DFT results

[rev-vdW-DF2] monoclinic Nb5GaSn2 [#15] (remark: doubtful: it includes the strain energy of another functional's geometry): formation energy from the elements = -0.15 eV per atom
[DFT (PBEsol)] tetragonal Au2Cu2SnSb [#107]: formation energy from the elements = -0.08 eV per atom